- Mo3Si [Pm-3n], Fe on the Mo site: PBEsol on r²SCAN geometries Fe site moment, m(Fe) 1.33 Bohr magnetons
- Ti5Si3 [P6_3/mcm], Fe diffusing interstitially: optB86b-vdW on r²SCAN geometries transition-state iron magnetic moment 0 Bohr magnetons